compound	symmetry	system	method	remark	work function [eV]
ScPd2In2	P-3m1	(0001) surface, 16.4 Å film	HSE06	doubtful	3.96
ScInAl	-	(11-20) film, about 14 Å thick	HISS	-	4.30
MoNiP	Pnma	(110) surface, 9.2 Å film	vdW-DF2	-	4.83
tetragonal Al₂Pt₅Y(100) slab	I4/mmm	10.2-Å-thick slab	r²SCAN+SOC	-	4.54
trigonal In₂AgNi₂(0001) slab	P3̄m1	10.4-Å-thick slab	PBEsol	-	4.27
Ni₂Co₃Fe₂	-	(100) film, about 8 Å thick, orientation given in the ordered crystal's axes, with manganese in place of the outermost iron	r2SCAN	-	3.73
orthorhombic Ge₃C(010) slab	Imm2	11.8-Å-thick slab	PBEsol	-	4.72
tetragonal Mn₂ErGe₂(100) slab	I4/mmm	5.8-Å-thick slab	PBEsol	-	3.89
D022 Ni₃W(100) slab	-	8.9-Å-thick slab	HISS+SOC	-	4.98
V3Mo	Cmcm	(110) surface, 4.9 Å film	HSE06	-	3.84
monoclinic PtTaS₂Se₂	Cm	sheet, 4 ML	HSE12s	doubtful	4.76
tetragonal Zn₂Cu₄Y(101) slab	I4/mmm	11.6-Å-thick slab	HSE06	-	4.46
Ta2PdAl3	P63/mmc	(10-10) surface, 13.4 Å film	PBEsol	-	4.21
Zr2Ge	I4/mcm	(101) surface, 6.2 Å film	r2SCAN	-	3.26
tetragonal Pd₃Mo₂(110) slab	I4/mmm	3.8-Å-thick slab	r2SCAN	-	4.52
rhombohedral PtBa₂Si(112̄0) slab	R3m	4.3-Å-thick slab	BEEF-vdW	-	2.71
Ta5Pt	C2/m	(100) surface, 14.4 Å film	HSE06	-	4.15
Al₃MoTi₂	-	(100) film, thickness ≈ 8 Å, indices referred to the ordered cell	LDA	-	4.37
tetragonal Fe₂La₃B₂N₃(100) slab	I4/mmm	7.3-Å-thick slab	HSE06	-	2.50
trigonal RuNb₂(101̄0) slab	P3̄m1	3.9-Å-thick slab	LDA	-	4.23
HfTeSe₄	-	Y-for-Hf substitution in a sheet, doped with 16.7% yttrium	PBEsol	doubtful	5.88
tetragonal CoIrSrSi₂(100) slab	I4̄m2	6.0-Å-thick slab	optB88-vdW	-	3.49
cubic Al₁₂Ni(001) slab	Im3̄	7.5-Å-thick slab	PBEsol	-	4.05
Ca3ZrPd4	P4/mmm	(110) surface, 7.2 Å film	HISS	-	3.31
tetragonal InHfSc₂(110) slab	P4/mmm	4.6-Å-thick slab	r2SCAN	-	3.71
rhombohedral SnInAu₂(112̄0) slab	R3m	5.9-Å-thick slab	PBEsol	-	4.39
tetragonal Ni₂MgSi₂(100) slab	I4/mmm	11.4-Å-thick slab	PBEsol	-	4.64
rhombohedral PdCo₆(112̄0) slab	R3̄m	3.8-Å-thick slab	PBEsol	-	4.54
orthorhombic AlIn₂Sb₃(100) slab	Pmmn	12.5-Å-thick slab	HSE06	-	4.24
ScMnGe	I4/mmm	(001) surface, 20.1 Å film	PBEsol	-	3.36
Pt₄S₃Se₅	-	Sb-for-Pt substitution (site 3 of 4) in a sheet, substituted fraction x = 1/12	PBEsol	doubtful	4.43
tetragonal MnTa₄(100) slab	I4/m	10.8-Å-thick slab	PBEsol	-	4.01